First-principles data

compound	symmetry	case	theory	mean ε_trans [%]
tetragonal Sr2Cu3O4Br2	I4/mmm	-1% strain applied along the [001] axis	PBEsol	0.099
Bi2Pd	I4/mmm	-1.2% uniaxial strain along [110]	PBE+D3(BJ)	0.474
tetragonal BiTaO4	I41/amd	-3% strain applied along the [001] axis	PBEsol	1.000
tetragonal Ba2SrTi3O9	P4/mmm	+1% strain applied along the [001] axis	PBE	-0.252